DFT results

Calculations on the (100) surface of ErCoSi [Pnma] (outermost layer Si, subsurface Co) with DFT-r2SCAN yield a surface energy per unit area of 1.92 J/m².